DFT results

evGW0@r2SCAN predicts that monoclinic Mg4SSe3 (Cm, No. 8) has a theoretical bandgap of 4.70 eV. r2SCAN gives orthorhombic Al2GaIr (Cmcm, No. 63) an electron-phonon mass enhancement parameter λ of 0.315 and an electronic MFP λ_e (T = 300 K) of 8.643 nm. vdW-DF2 gives monoclinic Pb2HgICl3 (Cm, No. 8) an effective mass of electrons of 0.34 m0. LAK gives OsRuSe4 (P21/c) a theoretical bandgap of 0.32 eV. PET-OMat-S+D3(BJ) (machine-learned potential) predicts that triclinic BiMgSbF12 (P1, No. 1) (-1.5% isotropic strain within the (001) plane) has a strain energy of 1.063 meV per atom and an average in-plane stress (tensile positive) of -0.815 GPa. PBEsol predicts that tetragonal Ni2PdIrSi2 (P4mm, No. 99) has an elastic modulus C33 of 398.2 GPa, an elastic modulus C44 of 87.48 GPa, a ν_H of 0.355, a polycrystalline longitudinal elastic wave velocity v_l of 5.656 km/s, a polycrystalline shear wave velocity of 2.684 km/s and a Debye temperature Θ_D from the average sound velocity of 390.2 K. WC gives La2Ag (I4/mmm) a Fermi velocity averaged over the Fermi surface of 2.739 10⁵ m/s. HSE06 gives PtNi3O6 (R3) (+1% biaxial strain in the (0001) plane) a magnetic moment of 0.00 Bohr magnetons per atom.